Calculated properties

A (110)-oriented surface of Mn4FePtNi4 (P4/m, no. 83) (thickness t = 18.8 Å) was studied in DFT-r2SCAN, where its surface energy per unit area equals 1.9 J/m².

A (001)-oriented surface of TiNiAl2 (Cmcm, no. 63) (thickness t = 15.6 Å) was studied in r2SCAN+rVV10, where its surface energy per unit area equals 2.5 J/m².

A (110)-oriented surface of MgSc2Ni (P4/mmm, no. 123) (thickness t = 4.5 Å) was studied in DFT-HSE06 (remark: doubtful: it includes the strain energy of another functional's geometry), where its surface energy per unit area equals 1.1 J/m².

Within DFT-r2SCAN, a (110)-oriented surface of Pt4Ag5 (I4/mmm, no. 139) (thickness t = 12.0 Å) is found to have a surface energy per unit area of 1.7 J/m².

Within DFT-PBEsol, a (010)-oriented surface of Pb3CdSSe3 (Cm, no. 8) (thickness t = 8.4 Å) is found to have a surface energy per unit area of 0.3 J/m².

Within PET-OMat-S (machine-learned potential), a (10-11)-oriented surface of Fe3Ga2 (R-3m, no. 166) (thickness t = 13.5 Å) is found to have a surface energy per unit area of 1.5 J/m².

A (10-10)-oriented surface of AuAg5 (P-62m, no. 189) (thickness t = 4.3 Å) was studied in PET-OMat-S (machine-learned potential), where its surface energy per unit area equals 0.8 J/m².

A (10-10)-oriented surface of CrRu2 (P63/mmc, no. 194) (thickness t = 7.1 Å) was studied in PET-OMat-S (machine-learned potential), where its surface energy per unit area equals 2.6 J/m².

A (101)-oriented surface of VMo4Ge3 (I4/mcm, no. 140) (thickness t = 10.9 Å) was studied in PET-MAD-S 1.6 (machine-learned potential), where its surface energy per unit area equals 2.1 J/m².

A (001)-oriented surface of Sc4FeGa (C2/c, no. 15) (thickness t = 10.6 Å) was studied in DFT-r2SCAN, where its surface energy per unit area equals 1.6 J/m².

A (110)-oriented surface of NbNi2Sn (Fm-3m, no. 225) (thickness t = 10.8 Å) was studied in DFT-r2SCAN, where its surface energy per unit area equals 1.5 J/m².

Within PET-OMat-S (machine-learned potential), a (010)-oriented surface of CsPdBr3 (C2/m, no. 12) (thickness t = 16.1 Å) is found to have a surface energy per unit area of 0.0 J/m².

The (10-10) surface of In2AlPAs2 (P-3m1) (10.0 Å film) was studied in PET-OMat-S (machine-learned potential), where its surface energy per unit area equals 0.4 J/m².

Within DFT-r2SCAN, a (100)-oriented surface of SrPdNiSb2 (P4/nmm, no. 129) (thickness t = 6.8 Å) is found to have a surface energy per unit area of 0.8 J/m².

The (110) surface of Mg4ZnIn5 (P4/mmm) (4.5 Å film) was studied in PET-OMat-S (machine-learned potential), where its surface energy per unit area equals 0.5 J/m².

Within BEEF-vdW, the (101) surface of Ti3Co5Al2 (P4/mmm) (11.4 Å film) (remark: doubtful: it includes the strain energy of another functional's geometry) is found to have a surface energy per unit area of 2.7 J/m².